HfWO$_5$ [No. 6] (-2% biaxial strain in the (001) plane) was studied in DFT-PBEsol, where its elastic strain energy equals 11.91 meV/atom and its average in-plane stress (tensile positive) equals -6.722 GPa.